DFT results

* CuCsSe (space group Cmcm), uniaxially strained by -2.4% along [100]: LDA energy difference ΔE with respect to the unstrained lattice 1.316 meV atom⁻¹, uniaxial stress (tension positive) -0.514 GPa
* Al2GaP3 (space group I-4m2), ε_biax = +2% in the (001) plane, all other strains zero: PET-MAD-S 1.6+D3(BJ) (machine-learned potential) energy difference ΔE with respect to the unstrained lattice 8.932 meV atom⁻¹, average in-plane stress (σ_xx + σ_yy)/2 (tensile > 0) 3.403 GPa
* Zn3Hg2MgTe6 (space group P3m1), uniaxial ε_[0001] = -3.6%, ε_⊥ = 0: r2SCAN energy difference ΔE with respect to the unstrained lattice 11.35 meV atom⁻¹, uniaxial stress (tension positive) -3.257 GPa
* SrMgSe2 (space group R-3m), +1.5% biaxial strain in the (0001) plane: PET-OMat-S (machine-learned potential) energy difference ΔE with respect to the unstrained lattice 3.284 meV atom⁻¹, average in-plane stress (σ_xx + σ_yy)/2 (tensile > 0) 1.362 GPa
* InS (indium monosulfide) (space group Pnnm), -3.6% equibiaxial strain in (100): vdW-DF2 energy difference ΔE with respect to the unstrained lattice 11.81 meV atom⁻¹, average in-plane stress (σ_xx + σ_yy)/2 (tensile > 0) -1.883 GPa
* TiO2(B) (space group C2/m), +0.5% uniaxial strain along [010]: GFN1-xTB (tight binding) energy difference ΔE with respect to the unstrained lattice 0.137 meV atom⁻¹, uniaxial stress (tension positive) 0.821 GPa
* IrTi (space group Cmmm), +0.75% equibiaxial strain in (001): MACE-MPA-0 (machine-learned potential) energy difference ΔE with respect to the unstrained lattice 2.042 meV atom⁻¹, average in-plane stress (σ_xx + σ_yy)/2 (tensile > 0) 2.921 GPa
* InAuS2 (space group R-3m), uniaxially strained by +1% along [0001]: r2SCAN energy difference ΔE with respect to the unstrained lattice 1.490 meV atom⁻¹, uniaxial stress (tension positive) 2.003 GPa
* HfS3 (hafnium trisulfide) (space group P21/m), uniaxially strained by -1.5% along [010]: r2SCAN+D3(BJ) energy difference ΔE with respect to the unstrained lattice 2.464 meV atom⁻¹, uniaxial stress (tension positive) -2.540 GPa
* Sr4ZnCdBi4 (space group Cm), +2.4% biaxial strain in the (001) plane: r2SCAN energy difference ΔE with respect to the unstrained lattice 7.210 meV atom⁻¹, average in-plane stress (σ_xx + σ_yy)/2 (tensile > 0) 1.364 GPa
* SnCeO4 (space group P4/mmm), -1.5% equibiaxial strain in (001): r2SCAN+D3(BJ)-ATM energy difference ΔE with respect to the unstrained lattice 8.153 meV atom⁻¹, average in-plane stress (σ_xx + σ_yy)/2 (tensile > 0) -7.314 GPa
* 2H-WSe2 (space group P63/mmc), +3% uniaxial strain along [11-20]: GFN1-xTB (tight binding) energy difference ΔE with respect to the unstrained lattice 8.584 meV atom⁻¹, uniaxial stress (tension positive) 4.668 GPa
* ordered CdS0.6Se0.4 (space group I-4m2), uniaxially strained by -1% along [001]: r2SCAN energy difference ΔE with respect to the unstrained lattice 0.202 meV atom⁻¹, uniaxial stress (tension positive) -0.239 GPa
* wurtzite InN (space group P63mc), -0.8% uniaxial strain along [11-20]: AM05 energy difference ΔE with respect to the unstrained lattice 0.465 meV atom⁻¹, uniaxial stress (tension positive) -1.184 GPa
* GaAl3N4 (space group P-43m), -0.75% biaxial strain in the (111) plane: r2SCAN energy difference ΔE with respect to the unstrained lattice 2.103 meV atom⁻¹, average in-plane stress (σ_xx + σ_yy)/2 (tensile > 0) -3.943 GPa
* SnRh2Y (space group I4/mmm), sheared by +3% between the [110] and [001] axes: PET-OMAD-S (machine-learned potential) energy difference ΔE with respect to the unstrained lattice 3.420 meV atom⁻¹, σ_shear 2.059 GPa